H-covered Si(110), reaction SiCl2(g) + H* → SiHCl2* (insertion in a surface bond) at a surface Si atom, 1.25 nm² cell by ωB97M-V//r²SCAN+rVV10 with a CCSD(T) cluster correction (remark: not checked against measurements) → adsorption energy before reaction (negative if bound) -0.37 eV, reaction energy from separated reactants to product -1.83 eV
OH-terminated α-cristobalite SiO2(101), 4.9 single SiOH/nm², reaction O-InMe2* + H2O → O-InMe(OH)* + CH4 (co-reactant's ligand exchange; following O-H* + InMe3 → O-InMe2* + CH4; the grafted In is bonded to one O and one OH of the surface), surface cell area 1.63 nm² by r²SCAN+rVV10 (remark: not checked against measurements) → adsorption energy before reaction (negative if bound) -0.81 eV, E_rxn (separated products vs. separated reactants) -0.97 eV, energy of reaction from isolated reactants to adsorbed products, before any product desorbs -1.16 eV, energy of desorption of the gaseous product 0.19 eV
Si0.5Ge0.5(100)-(2×1) with its dimer atoms each bearing one F, etch step (*Si)GeF3 + HF(g) → *SiH + GeF4(g) (HF breaking the last Ge-Si back bond; once the site has reacted with 2 F2), reactant-state bonds at one Ge centre: r(Ge–F) = 1.70/1.74/1.75 Å, r(Ge–Si) = 2.38 Å, cell area = 1.22 nm² by rev-vdW-DF2//r²SCAN+rVV10 (remark: not checked against measurements; one random arrangement of the alloy) → adsorption energy before reaction (negative if bound) -0.27 eV, reaction energy at infinite separation of both reactants and products 0.00 eV, energy of reaction from the isolated reactants to the adsorbed products, without desorption -0.35 eV, ΔE_des of the gaseous product 0.35 eV